Calculated properties

compound & symmetry & functional & remark & formation energy [eV per atom] \\
\hline
Co2InAg3Cu4 & Amm2 & r2SCAN & - & 0.13 \\
Ba6Pd5O15 & R32, #155 & vdW-DF2 & - & -1.87 \\
Cs3K2AuAs2 & R-3m, #166 & PBEsol+D3 & doubtful: it includes the strain energy of another functional's geometry & -0.42 \\
Ta2IrO6 & P-3m1, #164 & rMS-RPBEl & - & -1.51 \\
BaMg2LaMn & P4/mmm & r2SCAN & doubtful & 0.15 \\
LaScPtPdZn4 & Amm2, #38 & SOGGA & doubtful: it includes the strain energy of another functional's geometry & -0.54 \\
FeNi2B & Pnma, #62 & r2SCAN & doubtful: it includes the strain energy of another functional's geometry & -0.20 \\
MgPb3Se2Te2 & Cmmm, #65 & BEEF-vdW & - & -0.58 \\